Simulation summary

Crystal, System, Functional, Remark, Result
reduced-density amorphous InGaZnO4 (ρ = 4.75 g cm⁻³), "Ga atom (neighbours O at 1.85, 1.86, 1.86 and 1.86 Å; nearest metal In at 2.97 Å; 3.5 Å from the defect) at an O vacancy holding one H (charge 0; as H on metal; the missing O was bonded to 1 In, 1 Ga and 1 Zn; nearest metals In at 2.1 Å, Zn at 2.1 Å, Ga at 3.0 Å, Ga at 3.5 Å and Zn at 3.7 Å)", r2SCAN meta-GGA, a learned potential made the glass; this form is never the stable one in HSE06, atomic s spin population ρ_s in the PAW sphere 0.003 electrons; p contribution to the atom's net spin in its projector augmented-wave (PAW) sphere -0.001 electrons; d-projected spin population within the atomic PAW sphere 0.002 electrons
amorphous In-Ga oxide (In:Ga = 1:2), "O atom (neighbours Ga at 1.86 Å (which has 4 O), Ga at 1.98 Å (4 O), In at 2.14 Å (6 O); 3.08 Å from the defect) at an O vacancy holding one H (charge 0; as H on metal; the missing O was bonded to 1 In and 2 Ga; nearest metals Ga at 1.7 Å, Ga at 1.9 Å, Ga at 3.0 Å, Ga at 3.2 Å and In at 3.3 Å)", HSE06 on r2SCAN geometries, a learned potential made the glass; it may ionize in a larger cell; this form is never the stable one in HSE06, atomic s spin population ρ_s in the PAW sphere 0.010 electrons; p contribution to the atom's net spin in its projector augmented-wave (PAW) sphere 0.071 electrons
amorphous Ga-Zn oxide (Ga:Zn = 1:2), "Zn atom (neighbours O at 1.89, 1.90 and 1.99 Å; nearest metal Ga at 3.02 Å; 4.55 Å from the defect) at an O vacancy with one H 2.1 Å away (charge 0; as H on metal; the missing O was bonded to 1 Ga and 3 Zn; the metals nearest to the vacant site are Ga at 1.7 Å, Zn at 2.1 Å, Zn at 2.4 Å, Zn at 2.4 Å and Zn at 3.3 Å)", LAK on r2SCAN geometries, a learned potential made the glass; it may ionize in a larger cell; this form is never the stable one in HSE06, atomic s spin population ρ_s in the PAW sphere 0.006 electrons; p contribution to the atom's net spin in its projector augmented-wave (PAW) sphere 0.002 electrons; d-projected spin population within the atomic PAW sphere 0.001 electrons
amorphous In-Ga-Zn oxide (In:Ga:Zn = 1:4:1), "O atom (neighbours Ga at 1.91 Å (which has 5 O), Ga at 1.98 Å (4 O), Ga at 1.99 Å (6 O), Zn at 2.31 Å (5 O); 2.92 Å from the defect) at an O vacancy holding one H (charge 0; as H on metal; the missing O was bonded to 2 Ga; nearest metals Ga at 1.7 Å, Ga at 2.1 Å, Ga at 2.7 Å, Zn at 2.8 Å and Zn at 3.1 Å)", r2SCAN meta-GGA, a learned potential made the glass; it may ionize in a larger cell; this form is never the stable one in HSE06, atomic s spin population ρ_s in the PAW sphere 0.006 electrons; p contribution to the atom's net spin in its projector augmented-wave (PAW) sphere 0.050 electrons
amorphous gallium-zinc oxide (5:1 Ga:Zn), "Ga atom (neighbours O at 1.79, 1.83, 1.89 and 1.89 Å; nearest metal Ga at 3.00 Å; 4.53 Å from the defect) at an O vacancy with one H 2.2 Å away (charge 0; as H on metal; the missing O was bonded to 2 Ga and 1 Zn; the metals nearest to the vacant site are Ga at 1.8 Å, Ga at 2.0 Å, Zn at 2.4 Å, Ga at 3.1 Å and Ga at 3.1 Å)", LAK on r2SCAN geometries, a learned potential made the glass; this form is never the stable one in HSE06, atomic s spin population ρ_s in the PAW sphere 0.003 electrons; p contribution to the atom's net spin in its projector augmented-wave (PAW) sphere 0.004 electrons; d-projected spin population within the atomic PAW sphere 0.001 electrons
"amorphous multicomponent oxide with In, Ga and Zn cations in a mole ratio of 2:1:3", "Zn atom (neighbours O at 1.85, 1.87 and 2.10 Å; nearest metal Zn at 2.64 Å; 2.03 Å from the defect) at an O vacancy with one H 3.5 Å away (charge 0; as H on metal; the missing O was bonded to 1 Ga and 3 Zn; the metals nearest to the vacant site are Zn at 1.6 Å, Zn at 2.0 Å, Zn at 2.0 Å, Zn at 2.2 Å and Zn at 3.2 Å)", r2SCAN meta-GGA, a learned potential made the glass; this form is never the stable one in HSE06, atomic s spin population ρ_s in the PAW sphere 0.009 electrons; p contribution to the atom's net spin in its projector augmented-wave (PAW) sphere 0.022 electrons; d-projected spin population within the atomic PAW sphere 0.019 electrons
amorphous gallium-zinc oxide (2:1 Ga:Zn), "Ga atom (neighbours O at 1.82, 1.84, 1.88 and 1.89 Å; nearest metal Ga at 2.94 Å; 4.28 Å from the defect) at an O vacancy holding one H (charge 0; as H on metal; the missing O was bonded to 2 Ga and 1 Zn; nearest metals Ga at 1.8 Å, Ga at 2.0 Å, Zn at 2.4 Å, Ga at 3.6 Å and Ga at 3.6 Å)", r2SCAN meta-GGA, a learned potential made the glass; it may ionize in a larger cell; this form is never the stable one in HSE06, atomic s spin population ρ_s in the PAW sphere 0.005 electrons; p contribution to the atom's net spin in its projector augmented-wave (PAW) sphere 0.004 electrons; d-projected spin population within the atomic PAW sphere 0.001 electrons